Computed values

DFT (LDA) predicts that gadolinium at the hafnium position (Gd_Hf) in OII-hafnium oxide (with 25% gadolinium) has a net spin moment of the cell of 6 μB and a largest spin moment on one atom of 6.968 μB. DSH gives titanium at the scandium position (Ti_Sc) in Ba2 O5 Sc2 (P4/mmm) (1/8 substitution) (remark: doubtful) a net spin moment of the cell of 0.500 μB and a largest spin moment on one atom of 0.075 μB.